DFT results

| Crystal | Space group | System | Theory | Remark | Result |
|---|---|---|---|---|---|
| F6VZr | Fm-3m, #225 | - | r²SCAN+U | - | nearest-neighbour bond length d(Zr–F) 2.01 angstrom; nearest-neighbour bond length d(V–F) 2.07 angstrom |
| Ni3S2 (nickel subsulphide) | R32, #155 | (11-20) surface, top layer Ni, then 2 Ni | r2SCAN | - | electron work function 4.5 eV |
| LiB13C2 | Imma | Al on C's site, in the growth that favours it most | r²SCAN with HSE06 band edges | - | E_form (E_F at midgap) 3.04 eV |
| HfZrO4 (hafnium zirconate) | Pc, #7 | complex formed by magnesium at the hafnium position and silicon at the hafnium position, an ordered alloy | PBE0 | some electrons of Mg_Hf–Si_Hf(-4) may be the host's own; Mg_Hf–Si_Hf(-4) may not be converged; some electrons of Si_Hf(-2) may be the host's own | pair binding energy for (Mg_Hf–Si_Hf)′′′′ formed from Mg_Hf′′ + Si_Hf′′ (isolated defects minus complex) -0.05 eV |
| CaCoN3 (010) | C2/m, #12 | top layer CaCoN3, then CaCoN3 | r2SCAN | - | perpendicular relaxation of the outermost cobalt atoms away from the slab's central plane 0.02 angstrom; perpendicular relaxation of the outermost calcium atoms away from the slab's central plane -0.24 angstrom |
| K3Ag2F7 | Ccce | (010) surface, ending in F over K | r2SCAN | - | perpendicular relaxation of the outermost fluorine atoms away from the slab's central plane -0.02 angstrom |
| 3C-carborundum | F-43m, #216 | fluorine at the carbon position | DD-RSH-CAM | further charges may be stable | ZPL energy for electron capture by the +3 charge state 1.31 eV; Franck–Condon relaxation energy on electron trapping by the +3 charge state 0.23 eV; average phonon energy for electron capture in charge state +3 46 meV; lower bound to the Huang-Rhys S factor for electron capture at a centre in charge state +3 5.1; classical energy barrier to non-radiative electron capture by the defect in charge state +3 1.24 eV; emission peak energy for radiative electron capture in charge state +3 1.08 eV |
| Heusler PbPd2Sc (111) | - | top layer Sc, then Pd and, on the other side, top layer Pd, then Pb | r2SCAN | - | mean surface energy γ 1.25 J m-2; mean direction-averaged surface stress (tensile positive) 1.0 N/m |